HISS gives a dangling bond on a Ga atom bonded to three As, with F added, near the interface of HfO$_2$ on GaAs(110) (0.9 Å into the GaAs from interface 2, the lower (110) face of GaAs against HfO2) (remark: one site in one model; shallow levels aren't counted; a lower structure may be missing; the passivant also bonds to other atoms) a stable charge across the gap of GaAs of 0.00 e.